DFT results

Formula & Space group & System & Functional & Result \\
\hline
Na$_{4}$CeNp$_{3}$S$_{8}$ & #166 & 237Np nuclear gamma resonance (NGR) spectrum & DFT (r2SCAN) & Np Mössbauer isomer shift with respect to NpAl$_{2}$ 22 mm/s \\
Rb$_{2}$NpCl$_{6}$ & #225 & 237Np nuclear gamma resonance (NGR) spectrum & DFT (r2SCAN) & Np Mössbauer isomer shift with respect to NpAl$_{2}$ -6 mm/s; neptunium nuclear quadrupole coupling e²Qq 0.00 mm/s \\